r2SCAN on r2SCAN+rVV10 geometries predicts that reacted SiHCl3 (split into Cl2Si (on O and Ru), H (on Ru) and Cl (on Ru)) on O(2×2)/Ru(0001) surface with hcp-site O at 1/4 ML coverage (coverage 0.99 per nm²) (remark: other products may be lower) has a Φ_(surface+adsorbate) of 5.54 eV.